DFT results

[PET-OMAD-S (machine-learned potential)] D022 NbAl3 in I4/mmm: polycrystalline shear modulus in the Voigt-Reuss-Hill approximation = 85.34 GPa, Hill Young's modulus EH = 205.1 GPa, elastic constant C11 = 211.2 GPa, elastic constant C12 = 104.9 GPa, elastic constant C13 = 35.81 GPa, elastic constant C33 = 256.2 GPa
[MACE-MPA-0 (machine-learned potential)] ZrCoCuZn in F-43m: polycrystalline shear modulus in the Voigt-Reuss-Hill approximation = 23.64 GPa, Hill Young's modulus EH = 66.99 GPa, elastic constant C11 = 147.1 GPa, elastic constant C12 = 127.8 GPa, elastic constant C44 = 42.35 GPa, Poisson's ratio (Hill) = 0.417
[GFN1-xTB (tight binding)] In₂AlP₂As in I-4m2: polycrystalline shear modulus in the Voigt-Reuss-Hill approximation = 22.44 GPa, Hill Young's modulus EH = 60.44 GPa, elastic constant C11 = 103.7 GPa, elastic constant C12 = 41.44 GPa, elastic constant C13 = 55.29 GPa, elastic constant C33 = 80.80 GPa
[DFT-PBEsol] Y₂VAsO₈ in I-4m2: polycrystalline shear modulus in the Voigt-Reuss-Hill approximation = 53.80 GPa, Hill Young's modulus EH = 142.7 GPa, elastic constant C11 = 242.7 GPa, elastic constant C12 = 45.28 GPa, elastic constant C13 = 89.93 GPa
[SevenNet-l3i5+D3(BJ) (machine-learned potential)] Ca2ZnO2ClBr in I4mm: polycrystalline shear modulus in the Voigt-Reuss-Hill approximation = 32.36 GPa, Hill Young's modulus EH = 81.48 GPa, elastic constant C11 = 140.1 GPa, elastic constant C12 = 78.09 GPa, elastic constant C13 = 29.31 GPa, elastic constant C33 = 49.79 GPa
[MACE-MPA-0 (machine-learned potential)] NbWV₄ in F-43m: polycrystalline shear modulus in the Voigt-Reuss-Hill approximation = 95.81 GPa, Hill Young's modulus EH = 250.2 GPa, elastic constant C11 = 325.6 GPa, elastic constant C12 = 158.8 GPa, elastic constant C44 = 105.1 GPa, Poisson's ratio (Hill) = 0.305
[PET-OMAD-S (machine-learned potential)] TiRu2Ge in P4/mmm: polycrystalline shear modulus in the Voigt-Reuss-Hill approximation = 117.4 GPa, Hill Young's modulus EH = 299.4 GPa, elastic constant C11 = 368.4 GPa, elastic constant C12 = 170.8 GPa, elastic constant C13 = 128.9 GPa, elastic constant C33 = 404.9 GPa
[PET-OMat-S (machine-learned potential)] IrCoSi2 in Pmn21: polycrystalline shear modulus in the Voigt-Reuss-Hill approximation = 85.69 GPa, Hill Young's modulus EH = 224.3 GPa, Poisson's ratio (Hill) = 0.309, polycrystalline longitudinal sound velocity = 5.668 km s⁻¹, polycrystalline shear wave velocity = 2.980 km s⁻¹, Debye temperature ΘD from the average sound velocity = 419.6 K